Calculated properties

1. V2CO2 (I-4m2), sheet, 1 layer: PBE+D3(BJ) mean distance to the nearest neighbour 1.819 Å, height between the outermost atoms 4.215 Å, lattice constant a 3.078 Å
2. (100) D0a AlCu$_3$ surface, film thickness 6.3 Å: r2SCAN mean distance to the nearest neighbour 2.546 Å, distance between the film's outermost nuclei 4.355 Å, shortest distance between two atoms 2.523 Å
3. (11-20) rhombohedral Al$_2$Ga$_2$InAs$_5$ surface (R3m, no. 160), film thickness 4.1 Å: PBEsol mean distance to the nearest neighbour 2.428 Å, distance between the film's outermost nuclei 2.876 Å, shortest distance between two atoms 2.400 Å
4. monoclinic Sn$_4$S$_3$Se$_5$ (Pm, no. 6), two-dimensional crystal, 2L: PBE+D3(BJ) mean distance to the nearest neighbour 2.651 Å, height between the outermost atoms 9.247 Å, mean spacing of the layers 5.975 Å
5. (100) orthorhombic CoMgO$_2$ surface (Pmn2$_1$, no. 31), film thickness 9.8 Å: PBE (remark: not the ground state) mean distance to the nearest neighbour 1.918 Å, distance between the film's outermost nuclei 8.178 Å, shortest distance between two atoms 1.837 Å
6. (110) tetragonal Al$_3$CuNiIr surface (P4mm, no. 99), film thickness 8.4 Å: PBE mean distance to the nearest neighbour 2.508 Å, distance between the film's outermost nuclei 6.662 Å, shortest distance between two atoms 2.413 Å
7. HfNbC2 (P-6m2), (11-20) surface, 4.8 Å film: r2SCAN mean distance to the nearest neighbour 2.113 Å, distance between the film's outermost nuclei 3.141 Å, shortest distance between two atoms 2.046 Å
8. (10-10) trigonal NbTaN$_2$ surface (P-3m1, no. 164), film thickness 10.0 Å: PBEsol mean distance to the nearest neighbour 2.158 Å, distance between the film's outermost nuclei 8.755 Å, shortest distance between two atoms 2.072 Å
9. Ni$_3$Pt$_2$, film, in (100) orientation,, thickness ≈ 8 Å, indexed as {211} in the underlying cubic cell, Mn substituted for the outermost Pt: PBE mean distance to the nearest neighbour 2.503 Å, height between the outermost atoms 6.370 Å, distance from a replaced site to the nearest atom of the rest of the film 2.435 Å
10. (11-20) hexagonal CuAgLa surface (P-6m2, no. 187), film thickness 6.9 Å: PBE mean distance to the nearest neighbour 2.786 Å, distance between the film's outermost nuclei 4.766 Å, shortest distance between two atoms 2.579 Å
11. (110) cubic AlAg$_2$Sc surface (Fm-3m, no. 225), film thickness 9.2 Å: PBEsol mean distance to the nearest neighbour 2.772 Å, distance between the film's outermost nuclei 7.103 Å, shortest distance between two atoms 2.739 Å
12. MgSc2Al (Fm-3m), (110) surface, 4.9 Å film: PBEsol mean distance to the nearest neighbour 2.927 Å, distance between the film's outermost nuclei 3.513 Å, shortest distance between two atoms 2.860 Å